Calculated properties

LAK on r2SCAN geometries run on a-In–Ga–Zn–O with cation ratio In:Ga:Zn = 2:3:1, O atom (bonded to 1 In, 1 Ga and 1 Zn; 3.24 Å from the defect) at interstitial H (charge -1; as a hydroxyl; nearest metals Ga at 2.3 Å, Zn at 2.5 Å, Zn at 2.8 Å, Ga at 2.9 Å and In at 2.9 Å) (remark: such values missed their lab check; a learned potential made the glass; it may ionize in a larger cell; metals trap two of the electrons, and in HSE06 such forms are almost never as stable as charge +1) finished: ¹⁷O quadrupolar coupling constant C_Q = 4.50 MHz
r2SCAN ΔSCF on r2SCAN+rVV10 geometries run on clean (10-10) surface of GaN, surface N atom (bonded to 3 Ga, and to C of the adsorbate; 0.1 Å below the adsorbate-free surface's top heavy atom) beside intact adsorbed Mo(CO)6, surface concentration Γ = 1.01 nm⁻² (remark: its lab check passed, but had no case like this) finished: N 1s binding energy (referenced to the vacuum level of the adsorbate-free surface, calibrated to one measured line) = 402.89 eV, N 1s BE shift from the substrate signal = 1.10 eV, initial-state term of ΔEB(N 1s) relative to the substrate line = 0.81 eV, N 1s final-state shift vs. the substrate line = 0.29 eV
RPBE ΔSCF on r2SCAN+rVV10 geometries run on W(110), with half a layer of O in threefold hollows (2×1), surface W atom (bonded to H, O and 10 W; 1.1 Å below the adsorbate-free surface's top heavy atom) beside the adsorbed product of the step N2H4 → NHNH2* + H* (N2H4 dissociates at a bond to H), coverage 0.88 per nm² (remark: its lab check passed, but had no case like this; the product may have lower forms) finished: binding energy of the W 4f7/2 photoemission line (zero at the Fermi level, calibrated using one measured line) = 31.56 eV, W 4f7/2 BE shift from the substrate signal = 0.17 eV
PBEsol on r2SCAN geometries run on Ag atom inserted into amorphous Ru50Ti50, geometry-optimized from the largest cavities, site average (remark: not checked against measurements; a learned potential made the glass; a lower path may be missing; the glass settled further at some sites; other atoms move most in some hops) finished: solution energy at the saddle point of the lowest-barrier hop, relative to bulk Ag = 2.32 eV
PBEsol ΔSCF on r2SCAN+rVV10 geometries run on (2×2) phase of fcc-site O on Ir(111) at 1/4 ML coverage, I atom (bonded to 3 Ir of the surface) of reacted TiI4 (split into I3Ti (on Ir and O) and I (on Ir)), surface concentration Γ = 0.98 nm⁻² (remark: not checked against measurements; other products may be lower) finished: core-level I 3d5/2 binding-energy shift (relative to I bonded to Ti in gaseous titanium tetraiodide, after adding the adsorbate-free surface's work function) = -0.64 eV
r2SCAN+rVV10 run on SiO2 (amorphous, OH surface density 4.1/nm²), etch step (*O)3SiF + CF2(g) → (*O)2SiF-CF2-*O (CF2 inserting into the Si-O back bond), initial Si coordination: F at 1.58, O at 1.60, O at 1.61, O at 1.63 Å, bond broken: 1.60 Å, lateral cell area 1.45 nm² (remark: one patch of a glass that a learned potential made; one site of one small amorphous model; the reference surface relaxed to a lower form; the surface is metastable, as it has a lower form; so low a frequency is only rough) finished: lower-bound value of the transition structure's imaginary frequency = 55 1/cm
r2SCAN+rVV10 run on unsupported 6-cation-layer (001) slab cleaved from ferroelectric o-HfO2 (Pca21), polar axis c, 1×2 cell, with 2 × (OH⁻ added on the positive face and H⁺ added on the negative face), doped with 1 N for O and 1 F for O per 52 Å² cell, dopants in the outermost cation layer at the polarization's positive face (remark: this method missed its lab check; includes a lasting rearrangement of the host) finished: energy of segregation from the center of the slab (negative if exothermic) = -1.656 eV per N
HSE06 on r2SCAN geometries run on GaN (P63mc) with Bi on 2.78% of the N sites (1.2×10²¹ cm⁻³), periodic array of neutral dopants, at the undoped r2SCAN lattice, no spin-orbit coupling (remark: not checked against measurements) finished: number of mobile carriers per dopant in the bands of the host = 0.00, calculated band gap Eg of the undoped host = 3.199 eV